Task: estimate the optB88-vdW result for a neutral missing Te atom (site 4 of 4) in Mo2TaSe2Te4 (P3m1, no. 156) (36-atom host supercell) (remark: doubtful: the cells may differ in a second way, such as a distortion that only some of them made, so their differences needn't come from the stated change).
Answer: near-Fermi-level density of states (DOS, window half-width ≈ 0.4 eV) 0.464 states/eV per atom

Q: What does r2SCAN+D3(BJ) give for Cd substituting for In (next to 1 In and 11 Pd) in Pd13In3 (Amm2) (1 in 6)?
A: The near-Fermi-level density of states (DOS, window half-width ≈ 0.4 eV) is 0.786 states/eV per atom.

Task: estimate the r²SCAN result for distrontium copper trioxide (Sr2CuO3) (Immm, no. 71).
Answer: near-Fermi-level density of states (DOS, window half-width ≈ 0.4 eV) 0.121 states/eV per atom

Task: estimate the GAM result for Al4CuNiPt2 (P4mm, no. 99).
Answer: near-Fermi-level density of states (DOS, window half-width ≈ 0.4 eV) 0.325 states/eV per atom

Task: estimate the GGA-PBEsol result for a neutral missing Au atom (next to 6 Au and 8 Mg) in Au3Mg4Ge (P4/mmm, no. 123) (32-atom host supercell) (remark: doubtful).
Answer: near-Fermi-level density of states (DOS, window half-width ≈ 0.4 eV) 0.272 states/eV per atom

Q: What does HSE give for Ni at the Ag position in InAg2Au (I4/mmm, no. 139) (substituted fraction x = 1/18)?
A: The near-Fermi-level density of states (DOS, window half-width ≈ 0.4 eV) is 0.263 states/eV per atom.

Task: estimate the DFT-LDA result for Cd substituting for In in Cu6InO8 (Fm-3m) (1 in 4).
Answer: near-Fermi-level density of states (DOS, window half-width ≈ 0.4 eV) 0.449 states/eV per atom

Q: What does r²SCAN give for Ag3Pt13 (Amm2, no. 38)?
A: The near-Fermi-level density of states (DOS, window half-width ≈ 0.4 eV) is 1.146 states/eV per atom.

Q: What does r²SCAN give for ordered CdS0.2Te0.8 (C2/m, no. 12)?
A: The near-Fermi-level density of states (DOS, window half-width ≈ 0.4 eV) is 0.275 states/eV per atom.

Task: estimate the GGA-PBEsol result for a neutral Sc-on-Pt antisite in Sc4Pt2AgCu (R-3m) (32-atom cell).
Answer: near-Fermi-level density of states (DOS, window half-width ≈ 0.4 eV) 0.830 states/eV per atom

Q: What does HISS give for CoTiP (Pnma, no. 62)?
A: The near-Fermi-level density of states (DOS, window half-width ≈ 0.4 eV) is 0.186 states/eV per atom.

Task: estimate the DFT-LDA result for indium monobismuthide (InBi) (P4/nmm, no. 129).
Answer: near-Fermi-level density of states (DOS, window half-width ≈ 0.4 eV) 0.355 states/eV per atom